Ba7Ga4Sb9 (space group Pmmn), (100) surface, ending in Ba3Ga2Sb5 over Ga and, on the other side, ending in Ga over 2 Sb
functional: r2SCAN+rVV10
avg. surface energy γ_s: 0.73 J m-2
azimuthally averaged mean surface stress (tensile > 0): 0.8 N/m

BeGeAsP(011) surface (space group I212121), top layer As, then Be and, on the other side, top layer Be, then P
functional: DFT-r2SCAN
avg. surface energy γ_s: 1.29 J m-2
azimuthally averaged mean surface stress (tensile > 0): 1.4 N/m

barium rhodium oxide Ba4RhO6 (space group R-3c), (10-11) surface plane, top layer O, then 2 Ba and, on the other side, top layer Ba, then 2 O
functional: DFT-r2SCAN
avg. surface energy γ_s: 0.90 J m-2
azimuthally averaged mean surface stress (tensile > 0): 0.5 N/m

barium manganese tantalum oxide Ba2MnTaO6 (space group I4/mmm), (001) surface plane, top layer MnTaO4, then O and, on the other side, top layer O, then 2 Ba
functional: r2SCAN+U
avg. surface energy γ_s: 1.14 J m-2
filled surface-state level above E_v: 0.49 eV
azimuthally averaged mean surface stress (tensile > 0): 2.2 N/m

HoZrSb (space group I4/mmm), (101) surface, ending in Sb over Zr and, on the other side, ending in Ho over Zr
functional: r2SCAN+rVV10
avg. surface energy γ_s: 1.61 J m-2
azimuthally averaged mean surface stress (tensile > 0): 1.6 N/m

magnesium zinc sulfide MgZn3S4 (space group Pm), (010) surface plane, top layer Zn2S2, then MgZnS2 and, on the other side, top layer MgZnS2, then Zn2S2
functional: DFT-r2SCAN
avg. surface energy γ_s: 0.52 J m-2
azimuthally averaged mean surface stress (tensile > 0): 0.2 N/m

Hg2ZnTe3 (space group Cc), (110) surface, ending in Hg over Te and Hg and, on the other side, ending in Te over Hg and Te
functional: r2SCAN+rVV10
avg. surface energy γ_s: 0.42 J m-2
azimuthally averaged mean surface stress (tensile > 0): 0.0 N/m

Cu3AsSe2S2(100) surface (space group Fmm2), top layer Cu2S2, then CuAsSe2 and, on the other side, top layer CuAsSe2, then Cu2S2
functional: DFT-r2SCAN
avg. surface energy γ_s: 0.30 J m-2
azimuthally averaged mean surface stress (tensile > 0): 0.6 N/m

intermetallic Ca2Rh4ZnGa3(001) surface (space group P-4m2), top layer Ga, then 2 Rh and, on the other side, top layer Ca, then Rh
functional: DFT-r2SCAN
avg. surface energy γ_s: 1.36 J m-2
azimuthally averaged mean surface stress (tensile > 0): 0.9 N/m

lithium lanthanum tantalum oxide Li2LaTa2O7 (space group I4/mmm), (103) surface plane, top layer O, then O and Li and, on the other side, top layer O, then Li, O and TaO
functional: DFT-r2SCAN
avg. surface energy γ_s: 0.98 J m-2
azimuthally averaged mean surface stress (tensile > 0): 0.8 N/m

silver chromium diselenide (AgCrSe2) (space group R3m), (10-14) surface plane, top layer a half-occupied layer of Ag, then Se
functional: DFT-r2SCAN
avg. surface energy γ_s: 0.43 J m-2
bulk CBM minus lowest unoccupied surface-state energy: 0.31 eV
azimuthally averaged mean surface stress (tensile > 0): 0.6 N/m

yttrium tungsten boride Y3WB7 (space group Cmcm), (001) surface plane, top layer Y, then B and, on the other side, top layer B, then B and YWB
functional: DFT-r2SCAN
avg. surface energy γ_s: 2.43 J m-2
azimuthally averaged mean surface stress (tensile > 0): 1.4 N/m